Computed values

* CH3C(CH2)OH* + O* → CH3C(CH)OH* + OH* step on the (0001) surface of Ru: harmonic transition-state theory on rev-vdW-DF2 (remark: this method missed its lab check on barriers) log10 of the forward rate constant in s⁻¹ at 200 °C, per site at unit coverages 0.1, log10 of the forward rate constant in s⁻¹ at 300 °C, per site at unit coverages 2.4, log10 of the forward rate constant in s⁻¹ at 400 °C, per site at unit coverages 4.0, log₁₀(k_−1/s⁻¹), reverse step, per site with θ = 1 for each reacting adsorbate, T = 300 °C 4.5